DFT results

MgTlO$_{6}$Br [P312] was studied in MACE-MPA-0 (machine-learned potential), where its lowest optical phonon at the zone centre (negative if imaginary) equals 91.39 cm⁻¹.

Within GGA-PBEsol, ordered In$_{0.375}$Al$_{0.625}$P$_{0.75}$As$_{0.25}$ [R3m] is found to have a lowest optical phonon at the zone centre (negative if imaginary) of 30.42 cm⁻¹ and a lattice thermal conductivity across the c axis at 300 K of 23.82 W/(m K).

CsCo$_{2}$P$_{2}$ [I4/mmm] was studied in SevenNet-0 (machine-learned potential), where its lowest optical phonon at the zone centre (negative if imaginary) equals 58.05 cm⁻¹.

Within MACE-MPA-0 (machine-learned potential), MgCd4O5 [I-4] (-1.5% uniaxial strain along [001]) is found to have a lowest optical phonon at the zone centre (negative if imaginary) of 80.33 cm⁻¹.

La$_{3}$Bi$_{6}$SbAs$_{2}$ [C2/m] (+1% (010) biaxial strain) was studied in r²SCAN, where its lowest optical phonon at the zone centre (negative if imaginary) equals 16.98 cm⁻¹.

Within r2SCAN+rVV10, TaGaSeCl$_{4}$ [C2] (under uniaxial strain of -1% in the [100] direction) is found to have a lowest optical phonon at the zone centre (negative if imaginary) of -26.47 cm⁻¹.

Within r²SCAN, Co$_{2}$Ir [P-6m2] (keeping the Ru$_{2}$Ir lattice) is found to have a lowest optical phonon at the zone centre (negative if imaginary) of 12.45 cm⁻¹.

Ir5Al4Ge [P4/mmm] was studied in GGA-PBEsol, where its lowest optical phonon at the zone centre (negative if imaginary) equals 33.68 cm⁻¹.

cubic double perovskite strontium aluminum niobate (+1% (110) biaxial strain) was studied in GGA-PBEsol (remark: doubtful: two programs disagree under PBEsol), where its lowest optical phonon at the zone centre (negative if imaginary) equals -53.11 cm⁻¹.

palmierite-type Ba$_{3}$Nb$_{2}$O$_{8}$ (-1% (10-10) biaxial strain) was studied in GGA-PBEsol, where its lowest optical phonon at the zone centre (negative if imaginary) equals -60.00 cm⁻¹, its mean electronic relative permittivity equals 3.906 and its long-wavelength refractive index (mean over directions) equals 1.976.

La$_{2}$Rh$_{2}$Sb [Immm] was studied in GGA-PBEsol, where its lowest optical phonon at the zone centre (negative if imaginary) equals 72.04 cm⁻¹, its electron-phonon coupling constant λ equals 0.542 and its electrons' mean free path at 300 K equals 3.822 nm.

ordered Cs$_{0.25}$K$_{0.75}$H [I4/mmm] (under 1.5 GPa) was studied in r²SCAN, where its lowest optical phonon at the zone centre (negative if imaginary) equals 46.27 cm⁻¹, its mean electronic relative permittivity equals 2.759, its long-wavelength refractive index (mean over directions) equals 1.661 and its birefringence (extraordinary less ordinary index) equals -0.009.

Within r²SCAN, Pb2HfZrO6 [P1] (at 3 GPa) is found to have a lowest optical phonon at the zone centre (negative if imaginary) of 18.41 cm⁻¹.

Within SevenNet-0 (machine-learned potential), RbYIn$_{2}$Cl$_{6}$ [R3] is found to have a lowest optical phonon at the zone centre (negative if imaginary) of 31.62 cm⁻¹.

ordered LaAl$_{0.75}$Ga$_{0.25}$O$_{3}$ [P-1] was studied in GGA-PBEsol, where its lowest optical phonon at the zone centre (negative if imaginary) equals 14.68 cm⁻¹, its mean electronic relative permittivity equals 4.831 and its long-wavelength refractive index (mean over directions) equals 2.198.

lead metasilicate [Pm-3m] (-4.5% (001) biaxial strain) was studied in GGA-PBEsol, where its lowest optical phonon at the zone centre (negative if imaginary) equals -299.4 cm⁻¹, its mean electronic relative permittivity equals 6.136 and its long-wavelength refractive index (mean over directions) equals 2.477. Experimentally, unstrained PbSiO3 (amorphous) has a refractive index of 1.915 (at 589 nm).